Simulation summary

Crystal  System  Theory  Remark  Result
gas-phase oxidative addition MoHCp(CO)2 + CH4 → MoH2(CH3)Cp(CO)2  -  transition-state theory with Eckart tunneling on r2SCAN-D4//ωB97X-D3(BJ)  the same calculation in ωB97M-V missed its lab check on rates; may be far slower at low pressure  log10 k$_{HPL}$ at 100 °C (k in cm³/molecule/s) -13.8; log10 k$_{HPL}$ at 200 °C (k in cm³/molecule/s) -13.7; log10 k$_{HPL}$ at 300 °C (k in cm³/molecule/s) -13.5; log10 k$_{HPL}$ at 400 °C (k in cm³/molecule/s) -13.4
gas-phase reaction Rh(EtCp)(CO)2 + NH$_{2}$ ⟶ Rh(cyclo[C(CH$_{2}$CH$_{2}$)CHCHCHCH])(CO)$_{2}$ + NH$_{3}$, an abstraction  -  transition-state theory with Eckart tunneling on ωB97M-V//ωB97X-D3(BJ)  not checked against measurements  log10 k$_{HPL}$ at 100 °C (k in cm³/molecule/s) -17.6; log10 k$_{HPL}$ at 200 °C (k in cm³/molecule/s) -16.9; log10 k$_{HPL}$ at 300 °C (k in cm³/molecule/s) -16.4; log10 k$_{HPL}$ at 400 °C (k in cm³/molecule/s) -15.9
protonolysis reaction VOCl$_{3}$(g) + CH$_{3}$OH(g) → VO(CH$_{3}$O)Cl$_{2}$(g) + HCl(g)  -  transition-state theory with Eckart tunneling on r2SCAN-D4//ωB97X-D3(BJ)  the same calculation in ωB97M-V missed its lab check on rates  log10 k$_{HPL}$ at 100 °C (k in cm³/molecule/s) -17.3; log10 k$_{HPL}$ at 200 °C (k in cm³/molecule/s) -16.6; log10 k$_{HPL}$ at 300 °C (k in cm³/molecule/s) -16.1; log10 k$_{HPL}$ at 400 °C (k in cm³/molecule/s) -15.8
gas-phase reaction MoOF4 + Si(OCH3)(OSiH3)3 → Mo(OSi(OSiH3)3)(CH3O)F4  second reactant: a molecular model of a methoxy group; surface modeled: silica  transition-state theory with Eckart tunneling on PBE0-D3(BJ)//ωB97X-D3(BJ) (ωB97X-V for some structures)  not checked against measurements  log10 k$_{HPL}$ at 100 °C (k in cm³/molecule/s) -24.6; log10 k$_{HPL}$ at 200 °C (k in cm³/molecule/s) -23.0; log10 k$_{HPL}$ at 300 °C (k in cm³/molecule/s) -21.9; log10 k$_{HPL}$ at 400 °C (k in cm³/molecule/s) -21.1
gas-phase abstraction reaction of Ga(C$_{2}$H$_{5}$)$_{3}$ with CF$_{3}$ to give Ga(C$_{2}$H$_{4}$)(C$_{2}$H$_{5}$)$_{2}$ and CHF$_{3}$  -  transition-state theory with Eckart tunneling on ωB97M-V//ωB97X-D3(BJ)  -  log10 k$_{HPL}$ at 100 °C (k in cm³/molecule/s) -16.7; log10 k$_{HPL}$ at 200 °C (k in cm³/molecule/s) -16.3; log10 k$_{HPL}$ at 300 °C (k in cm³/molecule/s) -16.0; log10 k$_{HPL}$ at 400 °C (k in cm³/molecule/s) -15.7
protonolysis channel of the gas-phase NbBr$_{5}$ + CH$_{3}$CH(CH$_{3}$)OH reaction leading to Nb(CH$_{3}$CH(CH$_{3}$)O)Br$_{4}$ + HBr  -  transition-state theory with Eckart tunneling on PBE0-D3(BJ)//ωB97X-D3(BJ)  the same calculation in ωB97M-V missed its lab check on rates; overstated, as the saddle lies below the reactants  log10 k$_{HPL}$ at 100 °C (k in cm³/molecule/s) -14.5; log10 k$_{HPL}$ at 200 °C (k in cm³/molecule/s) -14.7; log10 k$_{HPL}$ at 300 °C (k in cm³/molecule/s) -14.9; log10 k$_{HPL}$ at 400 °C (k in cm³/molecule/s) -15.0
protonolysis reaction SiH$_{2}$(CH$_{3}$)$_{2}$(g) + H$_{2}$(g) → SiH$_{3}$CH$_{3}$(g) + CH$_{4}$(g)  -  transition-state theory with Eckart tunneling on ωB97M-V//ωB97X-D3(BJ)  this method missed its lab check on rates  log10 k$_{HPL}$ at 100 °C (k in cm³/molecule/s) -52.9; log10 k$_{HPL}$ at 200 °C (k in cm³/molecule/s) -44.6; log10 k$_{HPL}$ at 300 °C (k in cm³/molecule/s) -38.9; log10 k$_{HPL}$ at 400 °C (k in cm³/molecule/s) -34.9
the gas-phase silylation Sc(Me-amd)3 + SiH4 → Sc(Me-amd)2(SiH3) + HMe-amd  HMe-amd: N,N'-dimethylacetamidine, Me-amd: N,N'-dimethylacetamidinate  transition-state theory with Eckart tunneling on ωB97M-V//ωB97X-D3(BJ)  not checked against measurements  log10 k$_{HPL}$ at 100 °C (k in cm³/molecule/s) -29.8; log10 k$_{HPL}$ at 200 °C (k in cm³/molecule/s) -25.2; log10 k$_{HPL}$ at 300 °C (k in cm³/molecule/s) -23.0; log10 k$_{HPL}$ at 400 °C (k in cm³/molecule/s) -21.4
gas-phase oxidative addition Ru(chd)(CO)2 + HF → RuH(chd)F(CO)2  chd: 1,3-cyclohexadiene  transition-state theory with Eckart tunneling on r2SCAN-D4//ωB97X-D3(BJ)  the same calculation in ωB97M-V missed its lab check on rates; may be far slower at low pressure  log10 k$_{HPL}$ at 100 °C (k in cm³/molecule/s) -22.8; log10 k$_{HPL}$ at 200 °C (k in cm³/molecule/s) -20.8; log10 k$_{HPL}$ at 300 °C (k in cm³/molecule/s) -19.4; log10 k$_{HPL}$ at 400 °C (k in cm³/molecule/s) -18.5
exchange reaction SiHCl$_{3}$(g) + Ga(CH$_{3}$)$_{3}$(g) → SiCl$_{3}$CH$_{3}$(g) + GaH(CH$_{3}$)$_{2}$(g)  -  transition-state theory with Eckart tunneling on CCSD(T)//ωB97X-D3(BJ)  not checked against measurements; its basis overbinds saddles with such heavy atoms, so the barrier is probably too low  log10 k$_{HPL}$ at 100 °C (k in cm³/molecule/s) -29.8; log10 k$_{HPL}$ at 200 °C (k in cm³/molecule/s) -26.7; log10 k$_{HPL}$ at 300 °C (k in cm³/molecule/s) -24.7; log10 k$_{HPL}$ at 400 °C (k in cm³/molecule/s) -23.3
gas-phase ligand exchange Mo((CH3)3CN)2(N(CH3)2)2 + AlH3 → MoH((CH3)3CN)2(N(CH3)2) + AlH2(N(CH3)2)  -  transition-state theory with Eckart tunneling on r2SCAN-D4//ωB97X-D3(BJ) (ωB97X-V for some structures)  not checked against measurements; in ωB97M-V at 300 °C it's limited by collisions, so only an upper bound; overstated, as the saddle lies below the reactants; the pair may be trapped as a complex  log10 k$_{HPL}$ at 100 °C (k in cm³/molecule/s) -9.4; log10 k$_{HPL}$ at 200 °C (k in cm³/molecule/s) -9.3; log10 k$_{HPL}$ at 300 °C (k in cm³/molecule/s) -9.3; log10 k$_{HPL}$ at 400 °C (k in cm³/molecule/s) -9.3
gas-phase reaction MoH2Cp2 + SiH(OSiH3)3 → MoH(Si(OSiH3)3)Cp2 + H2  second reactant: a molecular model of a hydride; surface modeled: silica  transition-state theory with Eckart tunneling on PW6B95-D3(BJ)//ωB97X-D3(BJ)  not checked against measurements  log10 k$_{HPL}$ at 100 °C (k in cm³/molecule/s) -38.3; log10 k$_{HPL}$ at 200 °C (k in cm³/molecule/s) -33.3; log10 k$_{HPL}$ at 300 °C (k in cm³/molecule/s) -30.0; log10 k$_{HPL}$ at 400 °C (k in cm³/molecule/s) -27.6
gas-phase oxidative addition Ru(CH3)Cp(CO) + CH3CH2I → Ru(C2H5)(CH3)CpI(CO)  -  transition-state theory with Eckart tunneling on r2SCAN-D4//ωB97X-D3(BJ)  the same calculation in ωB97M-V missed its lab check on rates; may be far slower at low pressure; backside and radical paths weren't searched  log10 k$_{HPL}$ at 100 °C (k in cm³/molecule/s) -19.1; log10 k$_{HPL}$ at 200 °C (k in cm³/molecule/s) -18.5; log10 k$_{HPL}$ at 300 °C (k in cm³/molecule/s) -18.0; log10 k$_{HPL}$ at 400 °C (k in cm³/molecule/s) -17.7
the gas-phase reaction Hf(CH3O)3Cp + SiH3NHSiH3 → Hf(N(SiH3)2)(CH3O)2Cp + CH3OH  second reactant: a molecular model of an imide bridge; surface modeled: silicon nitride  transition-state theory with Eckart tunneling on r2SCAN-D4//ωB97X-D3(BJ)  not checked against measurements  log10 k$_{HPL}$ at 100 °C (k in cm³/molecule/s) -19.6; log10 k$_{HPL}$ at 200 °C (k in cm³/molecule/s) -18.9; log10 k$_{HPL}$ at 300 °C (k in cm³/molecule/s) -18.4; log10 k$_{HPL}$ at 400 °C (k in cm³/molecule/s) -18.0
protonolysis reaction MoI$_{4}$(g) + N$_{2}$H$_{4}$(g) → Mo(NH$_{2}$NH)I$_{3}$(g) + HI(g)  -  transition-state theory with Eckart tunneling on PBE0-D3(BJ)//ωB97X-D3(BJ)  the same calculation in ωB97M-V missed its lab check on rates  log10 k$_{HPL}$ at 100 °C (k in cm³/molecule/s) -11.6; log10 k$_{HPL}$ at 200 °C (k in cm³/molecule/s) -12.1; log10 k$_{HPL}$ at 300 °C (k in cm³/molecule/s) -12.3; log10 k$_{HPL}$ at 400 °C (k in cm³/molecule/s) -12.5
protonolysis reaction BBr$_{2}$Cl(g) + HCl(g) → BBrCl$_{2}$(g) + HBr(g)  -  transition-state theory with Eckart tunneling on CCSD(T)//ωB97X-D3(BJ)  the same calculation in ωB97M-V missed its lab check on rates; its basis overbinds saddles with such heavy atoms, so the barrier is probably too low  log10 k$_{HPL}$ at 100 °C (k in cm³/molecule/s) -25.8; log10 k$_{HPL}$ at 200 °C (k in cm³/molecule/s) -23.1; log10 k$_{HPL}$ at 300 °C (k in cm³/molecule/s) -21.3; log10 k$_{HPL}$ at 400 °C (k in cm³/molecule/s) -20.0
gas-phase protolysis Ru(Me-amd)2(CO)2 + N2H4 → Ru(Me-amd)(NH2NH)(CO)2 + HMe-amd  HMe-amd: N,N'-dimethylacetamidine, Me-amd: N,N'-dimethylacetamidinate  transition-state theory with Eckart tunneling on PW6B95-D3(BJ)//ωB97X-D3(BJ)  the same calculation in ωB97M-V missed its lab check on rates; overstated, as the saddle lies below the reactants  log10 k$_{HPL}$ at 100 °C (k in cm³/molecule/s) -15.9; log10 k$_{HPL}$ at 200 °C (k in cm³/molecule/s) -14.7; log10 k$_{HPL}$ at 300 °C (k in cm³/molecule/s) -14.6; log10 k$_{HPL}$ at 400 °C (k in cm³/molecule/s) -14.6
protonolysis reaction IrHF$_{5}$(g) + H$_{2}$(g) → IrH$_{2}$F$_{4}$(g) + HF(g)  -  transition-state theory with Eckart tunneling on PW6B95-D3(BJ)//ωB97X-D3(BJ)  the same calculation in ωB97M-V missed its lab check on rates; one step's saddle wasn't found in DFT; needs a change of spin, so may be far slower; a far lower saddle may exist; a path in another spin may be far faster; strong spin-orbit coupling is left out  doublet-channel log_10[k$_{∞}$(100 °C)/(cm³ molecule⁻¹ s⁻¹)] -31.2; doublet-channel log_10[k$_{∞}$(200 °C)/(cm³ molecule⁻¹ s⁻¹)] -27.3; doublet-channel log_10[k$_{∞}$(300 °C)/(cm³ molecule⁻¹ s⁻¹)] -24.6; doublet-channel log_10[k$_{∞}$(400 °C)/(cm³ molecule⁻¹ s⁻¹)] -22.6
gas-phase abstraction Sc(Me-amd)Cp2 + H → Sc(CH3NC(CH2)NCH3)Cp2 + H2  Me-amd: N,N'-dimethylacetamidinate  transition-state theory with Eckart tunneling on PBE0-D3(BJ)//ωB97X-D3(BJ)  not checked against measurements  log10 k$_{HPL}$ at 100 °C (k in cm³/molecule/s) -13.7; log10 k$_{HPL}$ at 200 °C (k in cm³/molecule/s) -13.2; log10 k$_{HPL}$ at 300 °C (k in cm³/molecule/s) -12.8; log10 k$_{HPL}$ at 400 °C (k in cm³/molecule/s) -12.5
exchange reaction SiBr$_{3}$CH$_{3}$(g) + Al(CH$_{3}$)$_{3}$(g) → SiBr$_{2}$(CH$_{3}$)$_{2}$(g) + Al(CH$_{3}$)$_{2}$Br(g)  -  transition-state theory with Eckart tunneling on PBE0-D3(BJ)//ωB97X-D3(BJ)  not checked against measurements  log10 k$_{HPL}$ at 100 °C (k in cm³/molecule/s) -26.1; log10 k$_{HPL}$ at 200 °C (k in cm³/molecule/s) -23.9; log10 k$_{HPL}$ at 300 °C (k in cm³/molecule/s) -22.4; log10 k$_{HPL}$ at 400 °C (k in cm³/molecule/s) -21.4
gas-phase ligand exchange MoCp2Cl2 + AlH3 → MoHCpCl2 + AlH2Cp  -  transition-state theory with Eckart tunneling on PBE0-D3(BJ)//ωB97X-D3(BJ)  not checked against measurements; a lower saddle may exist; needs a change of spin, so may be far slower; another path, which needs no crossing of spins, may set the rate  base-10 logarithm of the bimolecular rate constant in cm³ molecule⁻¹ s⁻¹ for the triplet path at 100 °C in the high-pressure limit -14.1; base-10 logarithm of the bimolecular rate constant in cm³ molecule⁻¹ s⁻¹ for the triplet path at 200 °C in the high-pressure limit -14.0; base-10 logarithm of the bimolecular rate constant in cm³ molecule⁻¹ s⁻¹ for the triplet path at 300 °C in the high-pressure limit -13.9; base-10 logarithm of the bimolecular rate constant in cm³ molecule⁻¹ s⁻¹ for the triplet path at 400 °C in the high-pressure limit -13.8
gas-phase reaction Ru(tmm)(CO)2 + C6H5OH → RuH(OC6H5)(tmm)(CO)2  second reactant: a molecular model of a phenolic hydroxyl; surface modeled: an oxidised carbon mask, or a resist; tmm: trimethylenemethane  transition-state theory with Eckart tunneling on PBE0-D3(BJ)//ωB97X-D3(BJ)  not checked against measurements; in ωB97M-V at 300 °C it's limited by the product's own Gibbs energy, so only an upper bound; a species has a lower, rearranged form; a lower saddle may exist; needs a change of spin, so may be far slower; the path was sought to a higher form of the product, so it may be slower; a species is a high-lying triplet, not what would really form  singlet-channel log₁₀[k$_{∞}$(100 °C)/(cm³ molecule⁻¹ s⁻¹)] -32.2; singlet-channel log₁₀[k$_{∞}$(200 °C)/(cm³ molecule⁻¹ s⁻¹)] -28.4; singlet-channel log₁₀[k$_{∞}$(300 °C)/(cm³ molecule⁻¹ s⁻¹)] -25.8; singlet-channel log₁₀[k$_{∞}$(400 °C)/(cm³ molecule⁻¹ s⁻¹)] -24.0
the gas-phase abstraction Ni(tmeda)Cl2 + NH2 → Ni(CH3N(CH2)CH2CH2N(CH3)CH3)Cl2 + NH3  tmeda: tetramethylethylenediamine  transition-state theory with Eckart tunneling on ωB97M-V//ωB97X-D3(BJ) (ωB97X-V for some structures)  not checked against measurements; spin-contaminated  log10 k$_{HPL}$ at 100 °C (k in cm³/molecule/s) -21.6; log10 k$_{HPL}$ at 200 °C (k in cm³/molecule/s) -20.2; log10 k$_{HPL}$ at 300 °C (k in cm³/molecule/s) -19.2; log10 k$_{HPL}$ at 400 °C (k in cm³/molecule/s) -18.5
protonolysis reaction SiH$_{2}$IN(CH$_{3}$)$_{2}$(g) + HI(g) → SiHI$_{2}$N(CH$_{3}$)$_{2}$(g) + H$_{2}$(g)  -  transition-state theory with Eckart tunneling on ωB97M-V//ωB97X-D3(BJ)  this method missed its lab check on rates  log10 k$_{HPL}$ at 100 °C (k in cm³/molecule/s) -32.2; log10 k$_{HPL}$ at 200 °C (k in cm³/molecule/s) -28.1; log10 k$_{HPL}$ at 300 °C (k in cm³/molecule/s) -25.4; log10 k$_{HPL}$ at 400 °C (k in cm³/molecule/s) -23.5